With r2SCAN, we obtain for Mn2Ni2Cu in I4mm an energy of formation of -0.17 eV per atom.
Calculations on SrCaFe2O6 in R32 with r²SCAN+U yield a density of 5.02 g/cm³, an energy above competing phases of 17 meV/atom and a states at Fermi level of 0.12 per eV per atom.